Calculated properties

Crystal & Method & Remark & ΔE$_{seg}$ (reference: same defect in bulk RuAl, negative = segregation favored) [eV] \\
\hline
diffusion of the Al vacancy along the Σ5 (310)[001] symmetric tilt grain boundary in CsCl-type RuAl & PBEsol & not checked against measurements; not relaxed in its magnetic state & -1.12 \\